DFT results

Formula & Symmetry & Theory & Remark & Result \\
\hline
BeCd2S2Se & Imm2 & GGA-PBEsol & without LO-TO splitting & highest Γ-point phonon frequency 502 cm-1 \\
rhombohedral SnCu$_{2}$Sb$_{2}$ & R-3m & PET-OMat-S (machine-learned potential) & - & V/N 22 A^3/atom \\